First-principles data

Calculations on CaCuSb(0001) surface (No. 194) with r2SCAN+rVV10 yield a surface energy per unit area of 1.06 J/m^2. Calculations on RbNbO₃(001) surface (No. 99) with r2SCAN+rVV10 (remark: may be polar) yield a surface energy per unit area of 1.40 J/m^2.